With r2SCAN+rVV10, we obtain for Al(NMe2)3 adsorbed on α-cristobalite SiO2(101) with 2.4 OSiMe3 and 2.4 OH per nm² (adsorbed as the whole molecule, 0.61 per square nanometre) (remark: not checked against measurements; distant slab atoms move, so it may depend on the cell's size; one of several forms of this termination; counts from the monomer, though the vapour can be largely dimers) an electronic adsorption energy ΔE_ads, exothermic negative of -0.93 eV. Calculations on hydroxylated α-Al₂O₃(0001) (15.3 bridging OH per nm²) with adsorbed VOCl₃ (adsorbed as the whole molecule, 0.73 per square nanometre) with RPBE-D3//r2SCAN+rVV10 (remark: not checked against measurements) yield an electronic adsorption energy ΔE_ads, exothermic negative of -0.57 eV.